First-principles data

In3TeS3 (100) [I-43m, cubic] / r²SCAN (remark: on (100), O next to In, H to Te) / barrier to splitting gaseous H2O in r2SCAN 0.65 eV
half-Heusler LiMgSb (211) / r²SCAN+rVV10 / surface energy 0.8 J/m²
titanium niobium selenide (TiNbSe5) [P-1, triclinic] / r²SCAN+rVV10 / formation energy -1.0 eV per atom
Mg-Ni-In compound MgNiIn [P63/mmc, hexagonal] / r²SCAN / shear modulus 33 GPa / Young's modulus 88 GPa
Mg-Au compound Mg2Au3 [I4/mmm, tetragonal] / r²SCAN / volume 18 Å³ per atom
Rh-Ga compound RhGa3 [P42/mnm, tetragonal] / HSE06 / computed band gap 0.0 eV
yttrium titanium nitride (Y5Ti3N8) [R-3m, rhombohedral], (01-12) slab / r²SCAN / surface energy 1.1 J/m²
niobium molybdenum oxide (NbMoO4) [Cmmm, orthorhombic] / r²SCAN+U+rVV10, without spin-orbit coupling, averaged at 300 K, over all directions / mean hole mass 1.94 mₑ
Cd3Zn2TeS4 [Imm2, orthorhombic] / r²SCAN+rVV10 / magnetic moment 0.0 μB per atom
zirconium indium antimonide (Zr10In3Sb3) [P-62m, hexagonal] / r²SCAN+rVV10 / magnetic moment 0.0 μB per atom
BeGeN2 [Pca21, orthorhombic] / r²SCAN / formation energy -0.7 eV per atom
Na4SiSe4 [Pnma, orthorhombic] / r²SCAN+rVV10 / formation energy -1.1 eV per atom
cesium ruthenium sulfide (CsRuS2) [C2/c, monoclinic], (130) slab / r²SCAN / surface energy 0.2 J/m²
Nb6RuPd [Pm-3], (111) surface / r²SCAN / work function 3.7 eV
strontium tin oxide (SrSn4O9) [P321, trigonal] / HSE06 / computed band gap 3.5 eV
Ga2SiTe [P-4m2] / r²SCAN+rVV10 / density 4.82 g/cm³ / energy above competing phases 40 meV/atom / cohesive energy 3.51 eV/atom
CsB3O5 (011) [P212121, orthorhombic] / r²SCAN / surface energy 0.5 J/m²
Hf4N3 [R3m] / OFR2 / density 13.65 g/cm³ / states at Fermi level 0.49 per eV per atom
TiNbN2 [P4/mmm], dilute As solute / r²SCAN / heat of solution of As on N's site 2.62 eV / heat of solution of As on N's site at saturation 3.72 eV / change of volume by one atom of As on N's site 14.0 Å³
Mg-Zr-Pd compound Mg2Zr3Pd3 [P63/mcm, hexagonal], (10-10) slab / the study of adsorption in the RPA (on RPBE's orbitals and structures) / energy of CO on one atom less that at its best other site, in the RPA 0.49 eV / energy of H on one atom less that at its best other site, in the RPA 0.04 eV
fcc Ir [Fm-3m, cubic], neutral single vacancy (VIr), Ir-rich growth conditions / r²SCAN / formation energy 1.6 eV; vs measured: Ir (Fm-3m): vacancy formation energy = 1.97 eV
barium iron oxide (Ba3Fe2O6) [R-3c, rhombohedral] / r²SCAN+U / bulk modulus 82 GPa
Ni8Si2P [C2/m, monoclinic] / r²SCAN / bulk modulus 206 GPa
Ti2CoSi2 [C2/m] / r²SCAN / formation energy -0.8 eV per atom
magnesium indium selenide (Mg3In2Se6) [Cc, monoclinic] / r²SCAN / shear modulus 16 GPa / Young's modulus 41 GPa
Hg3Zn2TeSe4 [Imm2] / r²SCAN+rVV10 / magnetic moment 0.0 μB per atom
magnesium platinum germanide (Mg2Pt5Ge) [Cmmm, orthorhombic], (221) slab / r²SCAN / adsorption energy of whole H2O in r2SCAN -0.85 eV
Sr3(BO3)As [P63/mmc, hexagonal] / evGW0 / computed band gap 3.6 eV
strontium hafnium technetium oxide (Sr24Hf3TcO32) [Pm-3m, cubic] / r²SCAN / bulk modulus 94 GPa
calcium gallium arsenide (Ca3GaAs3) [Pnma, orthorhombic] / r²SCAN / volume 25 Å³ per atom
Mg3Co3(AsO4)4 [P-1, triclinic] / r²SCAN+U / magnetic moment 0.0 μB per atom
Ta2V3Os [P63/mmc] / r²SCAN / magnetic moment 0.0 μB per atom